Calculated properties

r²SCAN predicts that monoclinic Y5ZrN6 (C2/m) has a magnetic moment of 0.00 μB per atom. r²SCAN predicts that HfTiW4Au2 (Pmma) has a formation energy of -0.22 eV per atom. r²SCAN predicts that tetragonal Na2ReO4 (110) (I4/mmm) (remark: perhaps lowered by a distortion) has a surface energy of 0.59 J/m². HSE06 gives monoclinic La24V7BO48 (Pm) a volume of 15.8 Å³ per atom. r²SCAN predicts that the (103) surface of Ni4GeSi (Pmn21) (no spin) has a surface energy of 1.69 J/m². r²SCAN+rVV10 gives rhombohedral CsNdS2 (10-11) (R-3m) a surface energy of 0.62 J/m². HSE06 predicts that orthorhombic LuSBr (Pmmn) has a calculated band gap of 3.98 eV. GGA-PBEsol predicts that cubic Sc4Ti4WRu6Ir (Fm-3m) has a shear modulus of 76 GPa and a Young's modulus of 202 GPa. r²SCAN predicts that tetragonal Ba8Zr3Ta4O24 (I4/mmm) has a formation energy of -3.40 eV per atom. r²SCAN gives orthorhombic RhTaO4 (Pna21) a magnetic moment of 0.00 μB per atom. r²SCAN+rVV10 predicts that Al5As3S3 (I212121) has a formation energy of -0.86 eV per atom. r²SCAN predicts that monoclinic HgZnGa3As3Se2 (Cc) has a bulk modulus of 64 GPa. r²SCAN gives hexagonal Hf10Tl2Ga3C6 (P-6m2) a density of 11.97 g/cm³, a cohesive energy of 6.63 eV/atom and a states at Fermi level of 0.235 per eV per atom. r²SCAN gives orthorhombic CuNb2O6 a calculated band gap of 1.46 eV. When CuNb2O6 (phase not stated) is measured, the band gap is 1.9 eV (powder, p-type, solution combustion synthesis, calcined at 600 C). r²SCAN+U predicts that a neutral vacant oxygen site in Na3Sc2V3O12 garnet (O-rich) has a formation energy of 5.34 eV. r²SCAN gives tetragonal Al4SiC4 (001) (I-42m) an ionization energy of 4.42 eV.